When Y2SiMoO8 (space group I-4) (+2.4% biaxial strain in the (001) plane) is calculated with r²SCAN+D3(BJ)-ATM (remark: without LO-TO splitting), the highest Γ-point phonon frequency is 880 1/cm.
When Ni3Sn (space group #194) (ε_biax = -0.8% in the (0001) plane) is calculated with PET-OMAD-S (machine-learned potential) (remark: without LO-TO splitting), the highest Γ-point phonon frequency is 275 1/cm.
When CdHgZn2S4 (space group Cm) (at 4 GPa) is calculated with DFT-PBEsol (remark: without LO-TO splitting), the highest Γ-point phonon frequency is 342 1/cm.
When MgCu2In2S5 (space group #8) (ε_biax = +4.5% in the (010) plane) is calculated with DFT-PBEsol (remark: without LO-TO splitting), the highest Γ-point phonon frequency is 340 1/cm.